DFT (r2SCAN) run on BaCu2Se2 in Fddd finished: energy separation between the two highest valence bands = 0.03 eV